Calculated properties

Calculations on W3Mo6MnCr2 [#44] with DFT (LDA) (remark: doubtful: it includes the strain energy of another functional's geometry) yield an E_mix (ref. WMo2Cr and WMo2Mn, both F-43m) of -3.502 meV atom⁻¹.